compound	space group	case	method	film thickness required to reach an optical density of 3 at 193 nm [nm]	film refractive index at 193 nm	extinction coefficient k of the film at 193 nm
Hg2Ta3Se6	P3m1	gap: HSE06	PBEsol, with independent particles	49	1.80	2.19